Simulation summary

o-HfO2 in Pca2_1, orthorhombic, interstitial H adjacent to a Ta atom occupying a Hf lattice site, charge -1, spin 1/2, about C1 symmetry, nucleus: H with 1 Ta at 1.82 Å and 2 Hf at 2.02 to 2.44 Å, part of the defect, 1.82 Å from the atom with the most spin by PBEsol on HSE06 geometries (remark: the electron may be partly the host's own) -> isotropic hyperfine constant a of the ¹H nucleus -18.8 MHz, axial component b of the ¹H hyperfine tensor (with A∥ = a + 2b) 6.48 MHz, atomic spin population (Voronoi partitioning) 0.052 electrons